DFT results

[r2SCAN] additional N atom in a-Ru80P20, mean over cells, most stable site half filled in equilibrium with ideal N2 gas (remark: not checked against measurements; a learned potential made the glass): base-10 logarithm of the gas pressure in bar at 25 °C = 23.5, base-10 logarithm of the gas pressure in bar at 100 °C = 20.6, base-10 logarithm of the gas pressure in bar at 400 °C = 15.5
[PBEsol on rescaled r²SCAN geometries] additional Cl atom in a-Ta4N, mean over cells, most stable site half filled in equilibrium with ideal Cl2 gas (remark: not checked against measurements; a most stable site has a host atom moved to another place, and a lower one may have been missed; a learned potential made the glass): base-10 logarithm of the gas pressure in bar at 25 °C = -8.4, base-10 logarithm of the gas pressure in bar at 100 °C = -4.9, base-10 logarithm of the gas pressure in bar at 400 °C = 1.3
[RPBE on rescaled r²SCAN geometries] additional O atom in a-W64B20N16, mean over cells, most stable site half filled in equilibrium with ideal triplet O2 gas (remark: not checked against measurements; a most stable site has a host atom moved to another place, and a lower one may have been missed; a learned potential made the glass): base-10 logarithm of the gas pressure in bar at 25 °C = -60.5, base-10 logarithm of the gas pressure in bar at 100 °C = -46.4, base-10 logarithm of the gas pressure in bar at 400 °C = -21.5
[PBEsol on rescaled r²SCAN geometries] additional N atom in a-W4N, mean over cells, most stable site half filled in equilibrium with ideal N2 gas (remark: not checked against measurements; the glass itself settled at a site, which makes this unsure; a learned potential made the glass): base-10 logarithm of the gas pressure in bar at 25 °C = -44.4, base-10 logarithm of the gas pressure in bar at 100 °C = -33.6, base-10 logarithm of the gas pressure in bar at 400 °C = -14.5
[r2SCAN] an extra O atom in amorphous Ta36Si14N50, mean over cells, most stable site half filled in equilibrium with ideal triplet O2 gas (remark: not checked against measurements; a most stable site has a host atom moved to another place, and a lower one may have been missed; a cell of the glass isn't fully settled; a learned potential made the glass): base-10 logarithm of the gas pressure in bar at 25 °C = -138.2, base-10 logarithm of the gas pressure in bar at 100 °C = -108.5, base-10 logarithm of the gas pressure in bar at 400 °C = -56.0